Calculations on an In vacancy near the interface of Al₂O₃ on an In-terminated InP(001) surface (1.2 Å deep in InP, measured from interface 1 (upper cation-terminated (001) face of InP against Al₂O₃), 2 O + 2 P neighbours) with DFT (r2SCAN) (remark: one site in one model; one charge is only metastable; the defect moves or rebonds away from this site; includes a wider rearrangement of the stack; not converged with the cell's size; a charge may be bound only by the small cell; the same calculation in HSE06 missed its lab check) yield a trap energy ET − EV for the +2/+1 transition, with respect to the InP valence band of -0.10 eV. With TASK, we obtain for a P-site vacancy close to the HfO₂/InP(001) interface (In-terminated substrate) (2.0 Å into the InP from interface 2, the lower cation-terminated (001) face of InP against HfO2, at a site bonded to 4 In) (remark: one site in one model; a metastable level in HSE06; includes a wider rearrangement of the stack; the same calculation in HSE06 missed its lab check) a trap energy ET − EV for the -1/-2 transition, with respect to the InP valence band of 1.71 eV.